Within r2SCAN+rVV10, Sc2Ge3Br12 [P-31m] is found to have a formation energy of -1.21 eV/atom.

Within r2SCAN+rVV10, MoZnGa2Al12Sb16 [I-42m] is found to have a calculated band gap of 0.53 eV.

Mg2Se8Sn2Zr [P212121] was studied in r2SCAN meta-GGA, where its net magnetic moment equals 0.00 μB/atom.

K4Sb6Te6Ti9 [Pm] was studied in r2SCAN+rVV10, where its volume equals 27.1 Å³/atom.

Within r2SCAN meta-GGA, γ′-divanadium pentoxide [Pnma] is found to have a mean surface energy of the equilibrium shape of 0.35 J/m², a share of the equilibrium shape on its main form of face of 37 %, a flatness of the equilibrium shape of 1.25, an elongation of the equilibrium shape of 1.52, a sphericity of the equilibrium shape of 0.86 and a formation energy of a 5 nm particle of -2.417 eV per atom.

Within r2SCAN meta-GGA, Al3NiO10Si2 [P-1] is found to have a bulk modulus of 187 GPa.

Within r2SCAN+rVV10, GeLi5S2 [P-3m1] is found to have a density of 2.24 g/cm³, an energy above competing phases of 25 meV/atom and a cohesive energy of 3.48 eV/atom.

Within r2SCAN meta-GGA, the (001) BaLa2Te5Zn surface [I4/mcm] is found to have a surface energy of 0.41 J/m2.

AsAuCa2 [P21/m] was studied in HSE06 hybrid DFT, where its calculated band gap equals 0.85 eV.

The (11-21) surface of ScCoSi [P-62m] was studied in RPBE (remark: on the ScSi side of (11−21), next to Co, Sc and Si), where its barrier to splitting adsorbed N2 in RPBE equals 0.97 eV, its barrier to splitting gaseous N2 in RPBE equals 0.07 eV, its energy of N2's fragments side by side in RPBE equals -2.09 eV and its transition-state energy for splitting N2 in RPBE equals 0.07 eV.

O8PPb3V [R3m] was studied in HSE06 hybrid DFT, where its calculated least direct gap equals 4.49 eV and its calculated band gap with spin-orbit coupling equals 3.88 eV.

Within r2SCAN+rVV10, aluminium antimonate (AlSbO4) [P2/c] is found to have a calculated band gap of 3.11 eV.